Computed values

## amorphous phase of InGaZnO4 (3 K/ps quench), O atom (neighbours Ga at 1.85 Å (which has 4 O), Zn at 1.90 Å (4 O), Zn at 2.07 Å (5 O)), defect-free, melt-quenched sample 5, broadened by 1 eV, energy scale aligned to the experimental peak of ZnO
r2SCAN with a full core hole results
remark: not checked against measurements; a learned potential made the glass
O K-edge XANES peak height (absolute cross section, peak 1 of 3): 1.41 Mb
cross section at the 2nd of 3 maxima in the O K-edge NEXAFS: 0.54 Mb
O K-edge XANES intensity at the top of peak 3 of 3 (as a cross section): 0.46 Mb

## amorphous phase of In-Ga-Zn-O with 1:1:2 cation stoichiometry, O atom (neighbours Ga at 1.79 Å (which has 4 O), Zn at 2.05 Å (4 O), In at 2.15 Å (5 O), Zn at 2.39 Å (4 O)), defect-free, melt-quenched sample 7, broadened by 1 eV, energy scale aligned to the experimental peak of ZnO
r2SCAN with a full core hole results
remark: not checked against measurements; a learned potential made the glass
O K-edge XANES peak height (absolute cross section, peak 1 of 3): 0.69 Mb
cross section at the 2nd of 3 maxima in the O K-edge NEXAFS: 0.79 Mb
O K-edge XANES intensity at the top of peak 3 of 3 (as a cross section): 0.84 Mb

## amorphous ternary oxide containing gallium and zinc in a mole ratio of 1 to 1, O atom (neighbours Ga at 1.78 Å (which has 4 O), Ga at 1.78 Å (4 O)), defect-free, melt-quenched sample 1, broadened by 1 eV, energy scale aligned to the experimental peak of ZnO
r2SCAN with half a core hole results
remark: not checked against measurements; a learned potential made the glass
O K-edge XANES peak height (absolute cross section, peak 1 of 2): 0.94 Mb
cross section at the 2nd of 2 maxima in the O K-edge NEXAFS: 1.04 Mb

## amorphous phase of In-Ga-Zn-O with 1:4:1 cation stoichiometry, O atom (neighbours Ga at 1.91 Å (which has 4 O), Zn at 1.98 Å (4 O), In at 2.12 Å (6 O), In at 2.24 Å (5 O)), defect-free, melt-quenched sample 7, broadened by 1 eV, energy scale aligned to the experimental peak of ZnO
r2SCAN with a full core hole results
remark: not checked against measurements; a learned potential made the glass
O K-edge XANES peak height (absolute cross section, peak 1 of 2): 1.14 Mb
cross section at the 2nd of 2 maxima in the O K-edge NEXAFS: 1.03 Mb